When BaFe2SnO6 in #123 (P = 1.5 GPa) is calculated with PBEsol, the total magnetic moment per atom is 0.65 Bohr magnetons per atom.